Simulation summary

PBEsol+U predicts that N incorporated on the O sublattice (next to 3 Mg and 1 Ti) in inverse spinel Mg2TiO4 in Imma, No. 74 (1/16 substitution) has a net spin magnetisation per cell of 0.999 μ_B and a highest spin moment of any atom of 0.501 μ_B.